First-principles data

We ran optB88-vdW on a sodium bismuth sulfide(11$\bar{2}$0) slab (R$\bar{3}$m, no. 166) (film 4.1 angstroms in thickness) and found that its ionization potential is 4.85 eV.

We ran HSE on an InAl$_{3}$N$_{4}$(010) slab (Cm, no. 8) (film 4.8 angstroms in thickness) and found that its ionization potential is 5.89 eV.

When the (010) surface of V2O5 (Pmmn) (17.4 Å film) is calculated with DFT-LDA, the ionization potential is 6.53 eV.

We ran DFT-LDA on the (010) surface of Na2Bi2S3Te (Cm) (4.2 Å film) and found that its ionization potential is 5.07 eV.

We ran r²SCAN on a film with its surfaces parallel to the (100) planes of CoMnF$_{4}$ (film thickness ca. 10 Å, Miller indices {110} in the underlying tetragonal lattice, Cl substitution at the outermost F positions) and found that its ionization potential is 5.72 eV.

We ran PBE+D3(BJ) on a SnSiO$_{4}$(110) slab (I4$_{1}$/amd, no. 141) (film 4.6 angstroms in thickness) and found that its ionization potential is 7.88 eV.

When a nanosheet of GeBi$_{2}$Te$_{4}$ (R3m, no. 160) (1-layer) is calculated with rSCAN (remark: doubtful), the ionization potential is 5.45 eV.

We ran GGA-PBE on a SnSiGe$_{2}$(11$\bar{2}$0) slab (R3m, no. 160) (6.2 Å thick hydrogen-passivated film) and found that its ionization potential is 4.66 eV.